First-principles data

When an H atom (neighbours Zn at 1.76 Å (which has 4 O), In at 1.98 Å (6 O), Zn at 2.12 Å (4 O); nearest O at 2.52 and 2.56 Å) at interstitial H (charge -1; as H on metal; nearest metals Zn at 1.8 Å, In at 2.0 Å, Zn at 2.1 Å, Ga at 3.1 Å and Ga at 3.4 Å) in melt-quenched amorphous InGaZnO<sub>4</sub> (quench rate 3 K/ps) is calculated with r²SCAN (remark: such values missed their lab check, which had only other elements; a learned potential made the glass; usually not the lowest form at this charge; includes a lasting rearrangement of the glass), the ²H quadrupole coupling constant C_Q is 0.027 MHz and the EFG tensor asymmetry is 0.67.